Calculated properties

We ran r²SCAN+rVV10 on rev-vdW-DF2 geometries on an ordered monolayer of the thiol C12H26S (R-SH → RS* + ½ H2, R = dodecyl) on Re(0001) (clean surface) (packing density 3.81 molecules/nm², 1 per supercell) (remark: this kind of calculation missed its lab check; such changes were mostly too negative) and found that its change in work function on coating is -1.80 eV. When a Ga atom (bonded to 4 O; 3.52 Å from the defect) at an O vacancy with two H 3.9 and 4.1 Å away (charge 0; as two H on metals; the missing O was bonded to 3 Ga; the metals nearest to the vacant site are Ga at 2.1 Å, Ga at 2.1 Å, Ga at 2.8 Å, Ga at 2.9 Å and Ga at 2.9 Å) in amorphous In-Ga oxide (In:Ga = 1:5) is calculated with r²SCAN (remark: such values missed their lab check; a learned potential made the glass; includes a lasting rearrangement of the glass), the quadrupole coupling C_Q of ⁷¹Ga is 17.9 MHz and the field-gradient asymmetry η is 0.72. When an isolated 1.2 nm thick (10-10) slab of TaSi2 (space group P6222, no. 180) (17 atomic planes thick, silicon outermost on each side, initially 0.66 Å from the silicon plane beneath, conduction along [0001] at 300 K) is calculated with PBEsol + non-self-consistent spin-orbit coupling on rescaled r²SCAN geometries (remark: not checked against measurements), the ballistic conductance per width (Fermi level shifted by -0.2 eV) is 2.78 G₀/nm, the ballistic conductance per width (Fermi level shifted by -0.1 eV) is 4.11 G₀/nm, the ballistic conductance per width (Fermi level shifted by +0.1 eV) is 4.98 G₀/nm and the ballistic conductance per width (Fermi level shifted by +0.2 eV) is 4.45 G₀/nm. When Y on Al's site near the interface of amorphous Al2O3 on amorphous InGa3Zn2O8 (0.2 Å into the amorphous InGa3Zn2O8 from interface 1, at a site bonded to 5 O, Fermi level at the VBM of amorphous InGa3Zn2O8, against hcp Y and fcc Al) is calculated with r²SCAN (remark: one site in one model; not checked against measurements), the formation energy (charge 0) is 0.17 eV. We ran ωB97X-D3(BJ) on the transition state of the gas-phase silylation TaI5 + Si2Cl6 → Ta(SiCl3)I4 + SiCl3I (singlet path) and found that its Si-I distance (forming bond) is 2.47 Å and its Si-I Mayer bond order (forming bond) is 0.98. When S on As's site next to a vacancy of Ga in zinc-blende GaAs (space group F-43m) (charge 0, spin 1, about Cs symmetry, nucleus: As with 4 Ga at 2.45 to 2.48 Å, 4.09 Å from the atom with the most spin, mean of 2 alike) is calculated with DD-PBE0 on HSE06 geometries (remark: the ground state is unsure; the isotropic part lacks core polarization), the isotropic ⁷⁵As hyperfine coupling a is 6.07 MHz and the axial ⁷⁵As hyperfine coupling b (A∥ = a + 2b) is 8.94 MHz. When an O atom (in O3Ru; bonded to Ru) of reacted RuO4 (split into O3Ru (on Al) and O (on Al)) on adsorbate-free Al (111) facet (adsorbed at an areal density of 0.91/nm²) is calculated with r²SCAN on r²SCAN+rVV10 geometries (remark: other products may be lower), the Bader charge of O (ground state) is -0.67 e, the Bader charge of O (with the core hole, counting its charge) is -0.54 e and the adsorbate's gain of Bader electrons with the core hole (which overstates the charge transfer) is 0.91. We ran HSE06+D3(BJ) on a V_O–F complex near the a-Al2O3/1L-WSe2 interface (at a depth of 1.7 Å in amorphous Al2O3 from interface 1) (remark: one site in one model; includes a wider rearrangement of the stack; this method missed its lab check) and found that its transition level above valence band of monolayer WSe2 (0/-1) is 1.74 eV. We ran HSE06 on the N(O)–Ta(Hf) center in baddeleyite-type HfO2 (4-fold Hf-coordinated O site, mean distance 2.20 Å, total magnetic moment 1 μB for q = +1 and 0 μB for q = 0, metastable configuration for q = +1) (remark: one charge is never the lowest (negative U)) and found that its mass-weighted displacement ΔQ between the charge states (+1/0) is 3.18 amu^½ Å and its largest displacement of an atom between the charge states (+1/0) is 0.15 Å. We ran transition-state theory on r²SCAN+rVV10 on the etch step (*O)3SiCl + HF(g) → (*O)2SiClF + *OH (HF breaking the Si-O back bond) on (101) surface of α-cristobalite SiO2 with 4.9 chlorine atoms per square nanometer (periodic slab with a lateral area of 1.63 nm²) (remark: this method missed its lab check on barriers) and found that its log10 of the rate of crossing the barrier in s⁻¹ (from the gas at 1 Torr, per free site, 25 °C) is -13.8, its log10 of the rate of crossing the barrier in s⁻¹ (from the gas at 1 Torr, per free site, 250 °C) is -6.9, its log10 of the rate of crossing the barrier in s⁻¹ (from the gas at 1 Torr, per free site, 600 °C) is -3.1, its log10 of the rate constant of crossing the barrier in s⁻¹ (from the adsorbed state, 25 °C) is -8.5, its log10 of the rate constant of crossing the barrier in s⁻¹ (from the adsorbed state, 250 °C) is 0.1 and its log10 of the rate constant of crossing the barrier in s⁻¹ (from the adsorbed state, 600 °C) is 4.7. When the Ga(Al)–O(N) center in wurtzite AlN (charge 0, spin 1/2, about Cs symmetry, nucleus: Al with 4 N at 1.87 to 1.90 Å, 6.27 Å from the atom with the most spin, mean of 2 alike) is calculated with DD-PBE0 on HSE06 geometries (remark: this charge is never the stable one), the quadrupole coupling eQVzz/h of ²⁷Al is 2.21 MHz and the net spin on the atom (in its Voronoi cell) is 0.002 electrons. When the reactant complex of the gas-phase protolysis Si(CH3)3(N(CH3)2) + CH3CH2OH → Si(CH3)3(OCH2CH3) + HN(CH3)2 (singlet) is calculated with PW6B95-D3(BJ)//ωB97X-D3(BJ) (remark: not checked against measurements), the enthalpy at 298 K relative to the separated reactants is -25.8 kJ/mol.